DFT results

Task: estimate the DFT-r2SCAN result for Mg incorporated on the In sublattice in Sc2InN3 (space group P-3m1) (+3% equibiaxial strain in (0001) ∥ cubic {111}, replacing 1 in every 4) (remark: doubtful: it includes the strain energy of another functional's geometry).
Answer: substitution energy -0.91 eV

Task: estimate the revPBE+D3(BJ) result for Cu incorporated on the Zn sublattice in MgZnGeO4 (space group Imma) (1 of 4 replaced) (remark: doubtful: it includes the strain energy of another functional's geometry).
Answer: substitution energy 1.83 eV

Q: What does DFT-r2SCAN give for Fe incorporated on the Cu sublattice in theta-CuGa2 (1 of 8 replaced) (remark: doubtful: it includes the strain energy of another functional's geometry)?
A: The substitution energy is 0.41 eV.

Task: estimate the PET-OMAD-S+D3(BJ) (machine-learned potential) result for Mg substituting for Sb in rhombohedral Sb2Te3 (space group R-3m) (1 in 14).
Answer: substitution energy -1.26 eV

Q: What does optB88-vdW give for As substituting for Se (site 5 of 7) in W2Mo2SSe7 (space group Pm) (1 in 14) (remark: doubtful: it includes the strain energy of another functional's geometry)?
A: The substitution energy is 1.49 eV.

Q: What does SevenNet-l3i5 (machine-learned potential) give for N incorporated on the C sublattice in rock-salt tantalum carbide (1 of 16 replaced)?
A: The substitution energy is -0.78 eV.

Q: What does DFT-r2SCAN give for Al substituting for Ga in YGa2 (space group P6/mmm) (1 in 16) (remark: doubtful: it includes the strain energy of another functional's geometry)?
A: The substitution energy is 0.41 eV.

Task: estimate the DFT-r2SCAN result for In substituting for Li in LiBa3N (space group P63/mmc) (1 in 6).
Answer: substitution energy -1.16 eV

Task: estimate the DFT-r2SCAN result for Zn incorporated on the B sublattice (site 3 of 5) in GaB5P3As3 (space group P3m1) (1 of 15 replaced).
Answer: substitution energy 0.45 eV

Task: estimate the PET-MAD-S 1.6 (machine-learned potential) result for As substituting for S (site 5 of 6) in NbSnS3Se (space group Cm) (1 in 18) (remark: doubtful: it includes the strain energy of another functional's geometry).
Answer: substitution energy 1.59 eV

Q: What does DFT-PBEsol give for F incorporated on the O sublattice (next to 3 Cd and 1 Sn) in inverse spinel cadmium stannate (space group Imma) (1 of 16 replaced) (remark: doubtful: it includes the strain energy of another functional's geometry)?
A: The substitution energy is -0.79 eV.

Task: estimate the DFT-PBE result for Cd incorporated on the Ga sublattice (site 2 of 4) in Ga2AlN2P (space group Cm) (1 of 8 replaced).
Answer: substitution energy 1.11 eV

Task: estimate the DFT-PBE result for Al incorporated on the Si sublattice in ZrSiC2 (space group R3m) (1 of 7 replaced) (remark: doubtful: it includes the strain energy of another functional's geometry).
Answer: substitution energy 0.66 eV

Q: What does DFT (LDA) give for Bi substituting for As in thortveitite-type Mg2As2O7 (space group C2/m) (1 in 6) (remark: doubtful: it includes the strain energy of another functional's geometry)?
A: The substitution energy is 3.17 eV.

Task: estimate the MACE-MPA-0 (machine-learned potential) result for Sb incorporated on the S sublattice in Hg2STe (space group R3m) (1 of 7 replaced).
Answer: substitution energy 0.46 eV

Task: estimate the rev-vdW-DF2 result for Ge incorporated on the Si sublattice in FeSi-type ruthenium monosilicide (space group P213) (1 of 16 replaced) (remark: doubtful: it includes the strain energy of another functional's geometry).
Answer: substitution energy 0.92 eV

Q: What does DFT-PBE give for Cr substituting for Pt in Cs2PtH6 (space group Fm-3m) (1 in 4) (remark: doubtful: it includes the strain energy of another functional's geometry)?
A: The substitution energy is 4.49 eV.

Q: What does DFT-PBEsol give for As incorporated on the Sb sublattice in pyrargyrite (silver thioantimonite) (1 of 6 replaced) (remark: doubtful: it includes the strain energy of another functional's geometry)?
A: The substitution energy is 0.24 eV.

Q: What does DFT-r2SCAN give for In substituting for Cd in PbCdTe2 (space group R3m) (1 in 7) (remark: doubtful: it includes the strain energy of another functional's geometry)?
A: The substitution energy is 0.25 eV.

Q: What does DFT-PBEsol give for Se incorporated on the N sublattice in ferroelectric sodium nitrite (1 of 8 replaced)?
A: The substitution energy is -0.20 eV.

Task: estimate the DFT-PBE result for Zn incorporated on the Hg sublattice in CdHgTe2 (space group P3m1) (1 of 9 replaced) (remark: doubtful: it includes the strain energy of another functional's geometry).
Answer: substitution energy -0.19 eV

Q: What does DFT-PBEsol give for Ti substituting for Zr in Zr2CS MAX phase (space group P63/mmc) (1 in 16)?
A: The substitution energy is 0.53 eV.

Task: estimate the DFT-PBEsol result for Si incorporated on the Ga sublattice in Sc2InGaO6 (space group R3) (1 of 4 replaced).
Answer: substitution energy -0.37 eV

Task: estimate the DFT-PBEsol result for Au incorporated on the Cd sublattice in CdZnS2 (space group P-4m2) (1 of 8 replaced).
Answer: substitution energy 2.19 eV